Simulation summary

crystal  space group  system  method  remark  result
InAlP<sub>2</sub> (space group P-4m2) with 12.5% of the Al atoms replaced by Mg (1.4×10²¹ cm⁻³)  -  long-range-ordered alloy, regularly spaced neutral dopants, constrained to the pristine r2SCAN cell, no SO coupling  r2SCAN meta-GGA  not checked against measurements  penetration of the Fermi level into the valence band of the impurity-free host with as many holes in a uniform negative background 0.294 eV
HZO  Pc  Ga-for-Hf substitution complexed with a La-for-Hf substitution, polar orthorhombic phase, Hf and Zr in alternate (001) planes, charge -1, spin 1/2, about C1 symmetry, nucleus: Zr with 7 O at 2.05 to 2.32 Å, 2.15 Å from the atom with the most spin  HSE06 hybrid DFT  this charge is never the stable one; the isotropic part is numerically unsure by about 3 MHz; the isotropic part lacks core polarization  ⁹¹Zr isotropic hyperfine coupling constant -7.16 MHz
the aqueous reaction SiHF(SiH3)2 + HOCl → HCl + SiHF(SiH3)(OSiH3)  -  undissociated molecules at 1 mol/L in pure water, no explicit solvent  ωB97M-V/SMD//B3LYP-D4  checked against only a few measurements  G(products) − G(reactants) at 25 °C -442.7 kJ mol⁻¹; ΔE<sub>rxn</sub> (electronic) -449.9 kJ mol⁻¹
hydroxylated (101) surface of α-cristobalite SiO<sub>2</sub>, 4.9 OH nm⁻², all single silanols  -  reaction O-Hf(NEt2)3* + H → O-Hf(NEt2)2* + HNEt2 (ligand's removal by a hydrogen atom; following O-H* + Hf(NEt2)4 → O-Hf(NEt2)3* + HNEt2; the grafted Hf is bonded to one O and one OH of the surface), 1.63 nm² surface cell  transition-state theory on RPBE//r2SCAN+rVV10  not checked against measurements; a lower path may exist  log₁₀ of the rate of crossing the barrier from the gas, per free site, in s⁻¹, at p = 1 Torr and T = 100 °C -0.9; log₁₀ of the rate of crossing the barrier from the gas, per free site, in s⁻¹, at p = 1 Torr and T = 200 °C 0.4; log₁₀ of the rate of crossing the barrier from the gas, per free site, in s⁻¹, at p = 1 Torr and T = 300 °C 1.2; log₁₀ of the rate of crossing the barrier from the gas, per free site, in s⁻¹, at p = 1 Torr and T = 400 °C 1.8
the reaction N2H4* → NH2NH* + H* on Mo(321) precovered with 10.8 F per nm²  -  1.11 nm² cell  harmonic transition-state theory on optB88-vdW//rev-vdW-DF2  the same calculation in rev-vdW-DF2 missed its lab check on clean surfaces' barriers  log10 of the reverse rate constant in s⁻¹ at 300 °C, per site at unit coverages 3.3
β-Ga2O3  C2/m  C on O's site next to a vacancy of O, on the O site with 3 Ga neighbours at a mean 1.91 Å and the O site with 4 Ga neighbours at a mean 2.01 Å, net spin 1 μB at charge +1 and 0 μB at charge 0, in a metastable form at charge 0  HSE06 hybrid DFT  one charge is never the lowest (negative U); the host also self-traps holes; such energies were too low in their lab check  vertical emission energy for recombination of a valence band hole with the defect in charge state 0 2.22 eV
BN  F-43m  Cu on B's site, charge 0, spin 1, about C2v symmetry, nucleus: N with 4 B at 1.55 to 1.57 Å, 3.98 Å from the atom with the most spin, mean of 2 alike  HSE06 hybrid DFT  -  isotropic ¹⁴N hfcc 2.49 MHz; axial part b of the ¹⁴N hyperfine interaction (A∥ = a<sub>iso</sub> + 2b) 0.85 MHz; ¹⁴N nuclear quadrupole coupling constant -0.13 MHz; EFG asymmetry parameter η 0.89; site spin magnetisation (Voronoi-cell integration) 0.025 electrons; net s-electron spin within the atom's projector augmented-wave sphere 0.002 electrons
amorphous In-Ga-Zn oxide (In:Ga:Zn = 2:3:1)  -  O atom (bonded to 3 Ga at 1.81 to 2.11 Å), defect-free, quenched sample 7  LAK on r2SCAN geometries  such values missed their lab check; a learned potential made the glass  ¹⁷O QCC (C_Q) 5.03 MHz
titanium carbide  Fm-3m  one O atom captured by the C monovacancy, O coordinated by 6 Ti, vacancy formation energy included, O referenced to O<sub>2</sub> gas and removed C to elemental C  r2SCAN+rVV10 on rescaled r2SCAN geometries  not checked against measurements  heat of solution without zero-point correction -4.60 eV; solution energy including r2SCAN zero-point energy -4.58 eV
cubic indium phosphide  F-43m  Pt-for-In substitution, N↑ − N↓ equivalent to 2 μB at q = +1 and 3 μB at q = 0  HISS  the spin is unsure; such values missed their lab check  emission FWHM at 0 K for electron capture in charge state +1 0.15 eV
Al2O3 on GaN(0001)  -  interstitial H (charge +1; 5.3 Å into the amorphous Al2O3 from the interface at the N face (000-1) of GaN; nearest its centre are H at 0.0 Å, O at 1.0 Å and O at 1.7 Å) in a stack  PBEsol on HSE06 geometries  atoms' shifts narrowly missed their lab check; one small model of the interface; the glass has partly ordered; includes a wider rearrangement of the stack  initial-state O 1s binding energy shift due to the defect, for a single atom 1.0 Å from the defect centre 1.73 eV; initial-state O 1s binding energy shift due to the defect, for a single atom 1.7 Å from the defect centre 0.72 eV; change in Al 2p binding energy on introducing the defect (initial-state model, single atom, lower in value of 2 kinds of site 2.3 Å from the defect centre) 0.11 eV; defect-induced chemical shift of the aluminum 2p binding energy (initial state, one atom, higher-valued of 2 environments at 2.3 Å from the defect centre) 0.39 eV; initial-state O 1s binding energy shift due to the defect, for a single atom 2.4 Å from the defect centre 0.51 eV; initial-state Al 2p binding energy shift due to the defect, for a single atom 2.4 Å from the defect centre 0.68 eV
the reaction Ru(tmm)(CO)3* + O* → Ru(tmm)(CO)2* + CO2* on Ru(10-15) precovered with 8.9 O per nm²  -  1.69 nm² cell, tmm: trimethylenemethane  r2SCAN+rVV10//rev-vdW-DF2  the same calculation in rev-vdW-DF2 missed its lab check on clean surfaces' barriers; the layer rearranges into a higher form than its reference, and a lower one may exist; an adsorbed state may be short-lived; the layer rearranges into a lower form than its reference; the layer has a lower arrangement that the search missed; the barrier may be far too high, as the path may not begin at the reactant's lowest pose; the search may have missed a lower arrangement of the layer; the barrier may be too low, as DFT didn't follow the whole path; DFT didn't follow the whole path  E<sub>act</sub> vs. separately adsorbed reactants 1.69 eV